orthorhombic LaTaO<sub>4</sub>, Te substituting for Ta, 25% Te; r2SCAN+D3(BJ); calculated maximum gap around the Fermi energy 1.776 eV; calculated occupied-unoccupied gap 0.413 eV
Ge<sub>2</sub>Sb<sub>4</sub>STe<sub>7</sub> (Cm, no. 8), neutral S-on-Ge antisite (6-fold site), 42-atom cell; HSE06 hybrid DFT; calculated maximum gap around the Fermi energy 0.235 eV; calculated occupied-unoccupied gap 0.235 eV